Pb4SSeTe2 in Pm, S_Se^× defect, periodic cell with 32 atoms | revPBE0 | computed widest gap in the density of states around E_F 1.319 eV | computed HOMO-LUMO gap 1.319 eV
ZnS in P3m1 | r2SCAN+rVV10 | computed widest gap in the density of states around E_F 2.688 eV | computed HOMO-LUMO gap 2.688 eV; vs experiment: ZnS (phase not stated): band gap 3.8 eV (298 K)